First-principles data

With r2SCAN, we obtain for a neutral vacancy on the Ga sublattice (V$_{Ga}$) in titanium gallium carbide Ti$_3$GaC (#221) (40-atom host supercell, chemical potentials taken from the elemental phases) a formation energy E$_f$ of 4.01 eV.
Calculations on a neutral vacancy on the Ce sublattice (V$_{Ce}$) in Ce-Ni-Ga compound CeNiGa$_6$ (#123) (32-atom host supercell, chemical potentials taken from the elemental phases) with MACE-MPA-0 (machine-learned potential) yield a formation energy E$_f$ of 2.99 eV.
Calculations on a neutral Te vacancy (next to 1 Cd and 3 Zn) in Cd4Zn4S5Te3 (P3m1) (48-atom cell, from the pure elements) with PET-OMAD-S+D3(BJ) (machine-learned potential) yield a formation energy E$_f$ of 2.42 eV.
Calculations on a neutral vacancy on the P sublattice (V$_{P}$) in ZnLaPS (#166) (32-atom host supercell, chemical potentials taken from the elemental phases) with r2SCAN+D3(BJ) yield a formation energy E$_f$ of 3.03 eV.
With LDA, we obtain for a neutral Si interstitial in β-Si3N4 (P63/m) (28-atom cell, N-rich) (remark: doubtful: it includes the strain energy of another functional's geometry) a formation energy E$_f$ of 9.44 eV.
Calculations on a neutral vacancy on the Ba sublattice (V$_{Ba}$) in CuBa$_2$O$_2$F$_2$ (#139) (35-atom host supercell, chemical potentials taken from the elemental phases) with SevenNet-l3i5 (machine-learned potential) yield a formation energy E$_f$ of 6.08 eV.
With r2SCAN+D3(BJ)-ATM+SOC, we obtain for a neutral Cd-on-Te antisite (site 3 of 5) in Cd2Zn3Te5 (R3m) (40-atom cell, from the pure elements) (remark: doubtful: it includes the strain energy of another functional's geometry) a formation energy E$_f$ of 3.27 eV.
With PET-MAD-S 1.6 (machine-learned potential), we obtain for a neutral Mg vacancy (14-fold site) in Mg3ZrPd4 (P4/mmm) (32-atom cell, from the pure elements) a formation energy E$_f$ of 2.14 eV.
Calculations on a neutral vacancy on the Li sublattice (V$_{Li}$) (4-fold site) in lithium thallium bromide Li$_3$Tl$_2$Br$_5$ (#12) (30-atom host supercell, chemical potentials taken from the elemental phases) with PET-OMat-S (machine-learned potential) yield a formation energy E$_f$ of 3.14 eV.
Calculations on a neutral vacancy on the Se sublattice (V$_{Se}$) (next to 2 Cd and 2 Zn) in magnesium cadmium zinc selenide MgCdZn$_2$Se$_4$ (#25) (32-atom host supercell, chemical potentials taken from the elemental phases) with r2SCAN+D4 yield a formation energy E$_f$ of 3.25 eV.
Calculations on a neutral Ca vacancy in CaLaAsSe (R3m) (28-atom cell, from the pure elements) with r2SCAN yield a formation energy E$_f$ of 5.76 eV.
With r2SCAN+rVV10, we obtain for a neutral Mg antisite on the Pd site (Mg$_{Pd}$) (site 5 of 5) in Mg-Pd-Al compound Mg$_3$Pd$_{12}$Al (#123) (32-atom host supercell, chemical potentials taken from the elemental phases) a formation energy E$_f$ of -0.97 eV.